Computed values

We ran PBE on PdMnSi (space group P$\bar{6}$2m, no. 189) (remark: doubtful: it includes the strain energy of another functional's geometry) and found that its heat of formation is -0.33 eV atom⁻¹. When ferruccite (NaBF$_4$) (space group Cmcm, no. 63) (biaxially strained by +0.5% in the (100) plane) is calculated with RPBE, the total energy per atom referenced to zero strain is 0.118 meV per atom and the mean in-plane stress σ$_∥$ (positive = tensile) is 0.250 GPa. We ran r²SCAN+rVV10 on Bi$_2$As$_4$SeTe$_8$ (space group Cm, no. 8) and found that its hole effective mass m$_h$* harmonically averaged over directions is 0.205 m₀. We ran LDA on MnCoPt$_3$Ni$_3$ (space group P$\bar{4}$m2, no. 115) and found that its density of states within about 0.2 eV of the Fermi energy is 1.426 states/eV per atom, its max. atomic spin moment m$_s$ is 2.819 μB and its spin polarization P close to the Fermi level is 40.51 %. We ran PBE on InScGaAlO$_6$ (space group R3, no. 146) (remark: doubtful) and found that its hole effective mass m$_h$* harmonically averaged over directions is 4.407 m₀. When In$_2$AlAs$_3$ (space group Cc, no. 9) (biaxially strained by -2% in the (010) plane) is calculated with PBEsol, the hole effective mass m$_h$* harmonically averaged over directions is 0.090 m₀, the total energy per atom referenced to zero strain is 7.960 meV per atom and the mean in-plane stress σ$_∥$ (positive = tensile) is -2.436 GPa. We ran LDA on ordered ReS0.5Se0.5Te (space group P3m1) (remark: doubtful: it includes the strain energy of another functional's geometry) and found that its heat of formation is 0.02 eV atom⁻¹. When WMoPtSi3 (space group Amm2) is calculated with MACE-MPA-0 (machine-learned potential), the heat of formation is -0.20 eV atom⁻¹. We ran r2SCAN on ordered Hf$_{0.5}$Ti$_{0.5}$SiO$_4$ (space group Immm, no. 71) and found that its density is 5.913 g/cm³, its mean nearest-neighbour distance is 1.833 Å, its cell parameter a is 5.739 Å, its unit-cell edge length b is 6.263 Å, its lattice parameter c is 6.415 Å and its mean bond length between the Ti site and its 6 nearest neighbours is 1.963 Å. We ran PBE on In3Ga3WO12 (space group R3) and found that its atomic volume is 11.8 Å³/atom. We ran rSCAN on HfRuPdSi$_2$ (space group I$\bar{4}$m2, no. 119) and found that its density of states within about 0.2 eV of the Fermi energy is 0.371 states/eV per atom. We ran PBE+D3(BJ) on SbTe (space group Fm$\bar{3}$m, no. 225) (initially R$\bar{3}$m) and found that its density is 6.828 g/cm³, its mean nearest-neighbour distance is 3.118 Å, its cell parameter a is 6.237 Å and its shortest Sb nearest-neighbor distance is 3.118 Å.